Computed values

Crystal; Case; Theory; Remark; Result
amorphous Al2O3 with 7.2 F per nm²; "F atom (bonded to W; one of 3 alike) of intact adsorbed WF6, coverage 0.90 per nm²"; HSE06 ΔSCF on r2SCAN+rVV10 geometries; "not checked against measurements; one small patch, and a learned potential made the glass; the surface is metastable, as it has a lower form; a bond of the surface opens; less sure, as electrons probably drifted into a level that the hole pulls down"; F 1s binding energy shift relative to F bonded to W in gas-phase WF₆ -0.98 eV
clean Si(100)-p(2×2) surface with asymmetric dimers; "F atom (bonded to C; one of 6 alike) of intact adsorbed hexafluoroacetylacetone (enol), areal coverage of 0.85 per square nanometer"; r2SCAN ΔSCF on r2SCAN+rVV10 geometries; not checked against measurements; "F 1s core-level shift vs. C-bonded F lying 1.34 Å from its non-hydrogen neighbour in gaseous Hhfac -1.36 eV; initial-state part of the F 1s shift (relative to F bonded to C in gaseous Hhfac, 1.34 Å from its heavy neighbour) -0.23 eV; final-state (screening) part of the F 1s shift (relative to F bonded to C in gaseous Hhfac, 1.34 Å from its heavy neighbour) -1.13 eV"
amorphous SiO₂ bearing 4.1 silicon-bound CH₃ groups per square nanometer; "F atom (in a molecule with no bond to the surface; bonded to C; one of 3 alike) of intact adsorbed CF3COOH, areal coverage of 0.69 per square nanometer"; HSE06 ΔSCF on r2SCAN+rVV10 geometries; "not checked against measurements; one small patch, and a learned potential made the glass"; F 1s binding energy shift relative to F bonded to C in gas-phase CF₃COOH -1.18 eV
amorphous HfO₂ surface at a coverage of 6.7 OH per nm²; "F atom (bonded to Si; accepting an H bond from O; one of 2 alike) of intact adsorbed SiF4, areal coverage of 0.84 per square nanometer"; HSE06 ΔSCF on r2SCAN+rVV10 geometries; "not checked against measurements; one small patch, and a learned potential made the glass"; F 1s binding energy shift relative to F bonded to Si in gas-phase SiF₄ -4.69 eV